Q: What does r²SCAN+rVV10 on rev-vdW-DF2 geometries give for an ordered monolayer of the carboxylic acid C7H6O2 (R-COOH → RCOO* + ½ H2, R = phenyl) on bare Co(0001) (3.81 molecules per nm², 2 per cell) (remark: not checked against measurements)?
A: The ΔE_rxn per molecule (vs uncoated surface + gas, negative if favourable) is -1.42 eV and the bare-substrate work function is 5.12 eV.

Task: estimate the r²SCAN result for an interstitial gold atom (Auᵢ) in zinc-blende Si₀.₅Ge₀.₅ (space group F4̄3m, #216) (ordered alloy, lowest-energy configuration along the migration path) (remark: a rival form or path lies close; not checked against measurements).
Answer: V_rel (q = +1, E_F = VBM) 21.0 Å3 and trace of the relaxation volume tensor for q = +1, E_F at the CBM 18.2 Å3

Q: What does rev-vdW-DF2 give for CH₂CN* → CH₂* + CN* on Si-terminated IrSi(011) (lattice parameters b < a < c) (remark: this method missed its lab check; the barrier may be far too high, as the path may not begin at the reactant's lowest pose)?
A: The forward activation barrier from the adsorbed reactant is 1.43 eV.

Task: estimate the r²SCAN result for SiGe (F-43m) with P replacing 1.56% of the Si atoms (3.7×10²⁰ cm⁻³) (ordered alloy supercell, periodic charge-neutral doping, pristine r2SCAN lattice constants, SOC not included) (remark: not checked against measurements).
Answer: E_F relative to the CB edge (undoped host, rigid bands, equal number of added electrons) 0.150 eV and D(E_F) for rigid bands of the pure host at matched electron density 3.7e+21 per eV per cm³